First-principles data

Calculations on a neutral Ni vacancy (site 1 of 4) in LaY3Ni8 (Cm) (36-atom cell, from the pure elements) with HSE06 (remark: doubtful: it includes the strain energy of another functional's geometry) yield a formation energy of 1.38 eV.
Calculations on a neutral Zn-on-P antisite (5-fold site) in Ca2Ir4ZnP3 (P-4m2) (30-atom cell, from the pure elements) with r2SCAN+SOC (remark: doubtful: it includes the strain energy of another functional's geometry) yield a formation energy of 1.29 eV.
With SevenNet-0 (machine-learned potential), we obtain for a neutral Rh vacancy defect in PdRhO$_2$ delafossite (relative to the pure elements, supercell of 28 atoms) a formation energy of 0.63 eV.
Calculations on a neutral Ba vacancy defect (next to 12 Ag and 6 Au) in Ag$_5$Au$_5$Ba$_2$ (Pmmm) (relative to the pure elements, supercell of 24 atoms) with r2SCAN yield a formation energy of 2.98 eV.